{"compound": "BrRb", "space_group": "Pm3̄m", "method": "GW (G₀W₀@PBE)", "theoretical direct band gap [eV]": 7.044, "measured": "BrRb (rock salt, Fm-3m): band gap = 7.2 eV (mostly low-temperature values)"}